Calculated properties

At the DFT (r2SCAN) level, lattice diffusion of Ge in fcc Au (remark: this method missed its lab check) shows an activation energy for migration of the Ge–vacancy pair on Au sites of 0.35 eV.